DFT results

the hafnium zirconium titanium oxide HfZrTi2O8 (space group Pm, #6) was studied in GGA-PBE (remark: doubtful: the cell and its end members may not have kept one structure), where its enthalpy of mixing ΔH_mix from the Pmn21 end members ZrTiO4 and HfTiO4 equals 0.356 meV per atom.